crystal, case, theory, remark, result
a-In–Ga–Zn–O with cation ratio In:Ga:Zn = 2:1:3, "Zn atom (bonded to 4 O; 3.95 Å from the defect) at interstitial H (charge -1; as H on metal; nearest metals In at 1.7 Å, Ga at 2.6 Å, Zn at 2.7 Å, Ga at 2.8 Å and Zn at 3.1 Å)", r2SCAN meta-GGA, such values missed their lab check; a learned potential made the glass; usually not the lowest form at this charge; includes a lasting rearrangement of the glass, nuclear quadrupole coupling constant C_Q of ⁶⁷Zn 24.3 MHz; η_Q 0.74
amorphous ternary oxide containing indium and zinc in a mole ratio of 1 to 3, "Zn atom (bonded to 4 O; 2.44 Å from the defect) at interstitial H (charge -1; as a hydroxyl; nearest metals Zn at 2.2 Å, Zn at 2.4 Å, Zn at 2.4 Å, Zn at 2.4 Å and Zn at 2.4 Å)", LAK on r2SCAN geometries, "such values missed their lab check; a learned potential made the glass; it may ionize in a larger cell; metals trap two of the electrons, and in HSE06 such forms are almost never as stable as charge +1; the sign means little, as η is near 1", nuclear quadrupole coupling constant C_Q of ⁶⁷Zn -23.4 MHz
amorphous Ga-Zn oxide (Ga:Zn = 1:2), "Zn atom (bonded to 4 O; 2.83 Å from the defect) at interstitial H (charge -1; as H on metal; nearest metals Ga at 1.6 Å, Zn at 1.8 Å, Zn at 2.8 Å, Ga at 2.9 Å and Ga at 2.9 Å)", r2SCAN meta-GGA, such values missed their lab check; a learned potential made the glass; usually not the lowest form at this charge, nuclear quadrupole coupling constant C_Q of ⁶⁷Zn 19.5 MHz; η_Q 0.55
amorphous InGaZnO4, "Zn atom (bonded to 4 O; 3.30 Å from the defect) at an O vacancy (charge 0; the missing O was bonded to 1 In and 3 Zn; nearest metals Zn at 1.6 Å, In at 1.7 Å, Zn at 1.8 Å, Zn at 2.8 Å and Zn at 3.3 Å)", HSE06 on r2SCAN geometries, such values missed their lab check; a learned potential made the glass; includes a lasting rearrangement of the glass, nuclear quadrupole coupling constant C_Q of ⁶⁷Zn 29.8 MHz